DFT results

compound; case; theory; remark; initial-state O 1s binding energy relative to the average for oxygen in the defect-free film [eV]; initial-state contribution to the O 1s binding energy shift, referenced to the same atom with no defect present [eV]
a-InGaZnO4 (cooling rate 270 K/ps); "O atom (bonded to 2 In and 2 Zn; 2.79 Å from the defect) at an O vacancy (charge 0; the missing O was bonded to 1 In, 1 Ga and 2 Zn; nearest metals Ga at 1.5 Å, In at 1.9 Å, Zn at 2.2 Å, Zn at 2.5 Å and In at 3.5 Å)"; r²SCAN; "not checked against measurements; a learned potential made the glass; with the core hole its sign may differ"; -0.12; 0.26